ZrSiO4(100) [I4_1/amd]/GaSb(110) [F-43m] heterojunction | r2SCAN+rVV10 with HSE06 band edges | band offset VBM(ZrSiO4) − VBM(GaSb) -4.63 eV | band offset CBM(ZrSiO4) − CBM(GaSb) 1.25 eV
film of ScRh3(100) [Pm-3m] on PrSF(001) [P4/nmm] | r2SCAN+rVV10 with HSE06 band edges (remark: this method failed a lab check: a barrier's change between two metals on one substrate; 4f levels left out) | electron Schottky barrier -0.11 eV | hole Schottky barrier 2.19 eV
AlAs/ZnTe0.3125S0.6875, coherently strained to (110)-oriented GaAs | HSE06+SOC (remark: this method failed a lab check: barrier for electrons) | band offset CBM(ZnS0.6875Te0.3125) − CBM(AlAs) -0.167 eV
Y3Ge5 contact to AlGaN2(10-10) | r²SCAN | interfacial energy per unit area (γ_int) 0.72 J/m2
amorphous Ho0.6Dy0.4O1.5 on GaN | dielectric-dependent PBE0 (remark: a learned potential made the glass; 4f levels left out) | calculated gate dielectric bandgap 5.370 eV
R-3m Bi(01-12) on P21/c MoO2(10-1) | r2SCAN+rVV10 | work of separation 0.54 J/m2 | shortest nearest-neighbor distance across the interface 2.68 angstrom | ΔΦ (Bi relative to MoO2) -0.75 eV
ZrAs contact to Ge(111) | r²SCAN | interfacial energy per unit area (γ_int) 0.61 J/m2
a-Ti0.8Be0.2O1.1N0.47 on GaN | r2SCAN with hybrid band edges (remark: a learned potential made the glass) | valence band offset (VBO, barrier for holes) -0.08 eV
a-Hf0.9Al0.1O1.95 on GaN | r2SCAN with hybrid band edges (remark: a learned potential made the glass; this method failed a lab check: barrier for electrons) | conduction band offset (CBO, barrier for electrons) 1.866 eV
Re contact to AlGaN2(000-1) | r²SCAN | interfacial energy per unit area (γ_int) 2.05 J/m2
SrTiO3/K0.5Na0.5Ta0.5Nb0.5O3 on K0.5Na0.5Ta0.5Nb0.5O3(001) | a dielectric-dependent hybrid+SOC | band offset VBM(SrTiO3) − VBM(K0.5Na0.5Ta0.5Nb0.5O3) 0.338 eV | calculated Eg(SrTiO3) 3.428 eV | calculated Eg(K0.5Na0.5Ta0.5Nb0.5O3) 3.460 eV
YGa2 contact to InAlP2(001) | r2SCAN with HSE06 band edges (remark: this method failed its lab check) | electron Schottky barrier 0.91 eV | hole Schottky barrier 1.32 eV
Rh gate electrode on a-HfSiO4 | r²SCAN (remark: a learned potential made the glass; this method failed a lab check: effective work function on HfO₂) | effective metal work function 5.091 eV
P-3m1 Sc2C(0001) on R-3m NaHF2(11-20) | r2SCAN+rVV10 | shortest nearest-neighbor distance across the interface 2.16 angstrom | interfacial dipole energy 2.15 eV
CuAlS2(110) [I-42d]/CuCl(110) [F-43m] junction | r2SCAN+rVV10 | work of separation 0.93 J/m2 | distance between the closest film and substrate atoms 2.17 angstrom | dipole at the interface 0.44 eV
Pnma Sb2S3(100) on P-4m2 CdZnTe2(100) [zincblende (110)] | r2SCAN+rVV10 | work of separation 0.21 J/m2 | shortest nearest-neighbor distance across the interface 2.78 angstrom | interfacial dipole energy -0.22 eV
GaAs(111)B [F-43m]/La2O3(0001) [P-3m1] junction | r2SCAN+rVV10 | work of separation 0.94 J/m2 | shortest nearest-neighbor distance across the interface 1.82 angstrom | interfacial dipole energy 1.00 eV
Ti3Se4(10-10) [P6_3/m]/CdSe(110) [F-43m] junction | r2SCAN+rVV10 (remark: this method failed a lab check: work of separation) | work of separation 0.82 J/m2
Pnma LaLuO3(111) on Fm-3m Cu(110) | r2SCAN+rVV10 (remark: this method missed its lab check) | out-of-plane high-frequency dielectric constant of the film 4.44
MoN(10-11) [P6_3mc]/BaSiN2(010) [Cmce] junction | r2SCAN+rVV10 (remark: this method failed a lab check: work of separation) | work of separation 1.20 J/m2
TiB2(10-12) [P6/mmm]/NiO(100) [Fm-3m] junction | r2SCAN+rVV10 | shortest nearest-neighbor distance across the interface 1.92 angstrom | interfacial dipole energy -0.40 eV
Al3Mo gate electrode on a-HfSiO4 | r²SCAN (remark: a learned potential made the glass) | vacuum work function of the separated metal slab 4.205 eV | work per unit area to separate the interface without relaxation 1.023 J/m2
BeCu contact to β-Ga2O3(100) | r²SCAN | interfacial energy per unit area (γ_int) -2.28 J/m2
film of LaPd3(110) [Pm-3m] on BaTiO3(11-20) [R3m] | r2SCAN+rVV10 with HSE06 band edges (remark: this method failed a lab check: a barrier's change between two metals on one substrate) | electron Schottky barrier 0.27 eV | hole Schottky barrier 3.40 eV
a-SiO2/largely crystalline HfO2 stack with a dipole layer of 75% Zr/25% P oxide | r2SCAN with HSE06's opening (remark: a learned potential made the glass) | calculated band gap Eg of the slab 5.019 eV
Pnma NdScO3(001) on Pnma SrHfO3(001) | r2SCAN+rVV10 with HSE06 band edges (remark: 4f levels left out) | band offset VBM(NdScO3) − VBM(SrHfO3) 0.40 eV | band offset CBM(NdScO3) − CBM(SrHfO3) 0.78 eV
film of Ir2P(100) [Fm-3m] on SrS2(001) [I4/mcm] | r2SCAN+rVV10 with HSE06 band edges (remark: this method failed a lab check: a barrier's change between two metals on one substrate) | electron Schottky barrier 1.75 eV | hole Schottky barrier 0.63 eV
TiCoSb(110) [F-43m]/ScAlN2(010) [Pmc2_1] [wurtzite (10-10)] heterojunction | r2SCAN+rVV10 with HSE06 band edges | band offset VBM(TiCoSb) − VBM(ScAlN2) 1.66 eV | band offset CBM(TiCoSb) − CBM(ScAlN2) -1.15 eV
CsICl2(11-20) [R-3m]/KO(110) [Cmce] heterojunction | r2SCAN+rVV10 with HSE06 band edges | band offset VBM(CsICl2) − VBM(KO) -1.76 eV | band offset CBM(CsICl2) − CBM(KO) -2.79 eV
Zr2Ga on 4H-SiC(0001) | r2SCAN with HSE06 band edges (remark: this method failed its lab check) | electron Schottky barrier 0.97 eV | hole Schottky barrier 2.17 eV
Ti contact to 3C-SiC(001) | r2SCAN with HSE06 band edges (remark: this method failed its lab check) | electron Schottky barrier 0.19 eV | hole Schottky barrier 2.03 eV [observed: Ti on SiC (3C): Schottky barrier for electrons = 0.4 eV (n-type); Ti on SiC (4H): Schottky barrier for holes = 2.08 eV ((0001) face, laterally homogeneous, extrapolated to n=1, I/V)]
Pm-3m RuAl(100) on Cmce LaOS(201) | r2SCAN+rVV10 with HSE06 band edges (remark: this method failed a lab check: a barrier's change between two metals on one substrate) | electron Schottky barrier 0.90 eV | hole Schottky barrier 1.61 eV